Q: What does optB88-vdW//rev-vdW-DF2 give for CH<sub>3</sub>C(CH<sub>2</sub>)OH* on Al/Co-terminated CoAl(110) (remark: the same calculation in rev-vdW-DF2 missed its lab check)?
A: The adsorption energy (negative if bound) is -1.44 eV and the formation energy (against CH4(g), H2O(g) and H2(g)) is 1.87 eV.

Task: estimate the optB88-vdW//rev-vdW-DF2 result for CH<sub>3</sub>CHCH<sub>2</sub>(ads) on Mo<sub>3</sub>Si(110) with Si termination (remark: the same calculation in rev-vdW-DF2 missed its lab check).
Answer: adsorption energy (negative if bound) -0.73 eV and formation energy (against CH4(g) and H2(g)) 2.07 eV

Q: What does vdW-DF2 give for AlMe2Cl adsorbed on the bare Ti(0001) surface (coverage 0.84 per nm², intact) (remark: the same calculation in r2SCAN+rVV10 missed its lab check; counts from the monomer, though the vapour can be largely dimers; at best metastable, as a reacted form is lower in r2SCAN+rVV10)?
A: The adsorption energy (negative if bound) is -0.91 eV.

Q: What does RPA+rSE@PBEsol//r2SCAN+rVV10 give for MeNH2 adsorbed on hydroxylated α-Al2O3(0001), with 15.3 bridging OH per nm² (coverage 0.73 per nm², intact) (remark: not checked against measurements)?
A: The adsorption energy (negative if bound) is -0.53 eV.

Q: What does HSE06-D3//r2SCAN+rVV10 give for butanal adsorbed on Si(100)-(2×1), with one H on each dimer atom (coverage 0.85 per nm², intact) (remark: not checked against measurements; at best metastable, as a reacted form is lower in r2SCAN+rVV10)?
A: The adsorption energy (negative if bound) is -0.40 eV.

Task: estimate the optB88-vdW//rev-vdW-DF2 result for SiCl3CH3 adsorbed on Cu(111) (remark: the same calculation in rev-vdW-DF2 missed its lab check).
Answer: adsorption energy (negative if bound) -0.53 eV and formation energy (against CH4(g), SiH4(g), HCl(g) and H2(g)) -2.99 eV

Q: What does rev-vdW-DF2 give for iPrOH adsorbed on bare Mo(110) (coverage 0.89 per nm², intact) (remark: the same calculation in r2SCAN+rVV10 missed its lab check)?
A: The adsorption energy (negative if bound) is -1.03 eV.

Task: estimate the ωB97M-V//r2SCAN+rVV10 result for EtSH adsorbed on bare rutile TiO2(110) (coverage 0.87 per nm², intact) (remark: not checked against measurements; depends on the slab's thickness).
Answer: adsorption energy (negative if bound) -1.21 eV

Task: estimate the optB88-vdW result for BCl<sub>3</sub>/C54-TiSi<sub>2</sub>(001), clean surface (coverage 0.64 per nm², intact) (remark: not checked against measurements; the thin slab distorts; the surface is metastable, as it has a lower form).
Answer: adsorption energy (negative if bound) -2.39 eV

Task: estimate the rev-vdW-DF2 result for HCHO adsorbed on the Rh(211) surface (remark: this method missed its lab check).
Answer: adsorption energy (negative if bound) -1.44 eV and formation energy (against CH4(g), H2O(g) and H2(g)) 0.90 eV

Q: What does optB88-vdW//rev-vdW-DF2 give for NO(ads) on CoSi<sub>2</sub>(111) with Si termination (remark: the same calculation in rev-vdW-DF2 missed its lab check)?
A: The adsorption energy (negative if bound) is -1.73 eV and the formation energy (against NH3(g), H2O(g) and H2(g)) is 2.37 eV.

Task: estimate the rev-vdW-DF2 result for CF4 adsorbed on bare NiAl(110) (coverage 1.08 per nm², intact) (remark: the same calculation in r2SCAN+rVV10 missed its lab check).
Answer: adsorption energy (negative if bound) -0.14 eV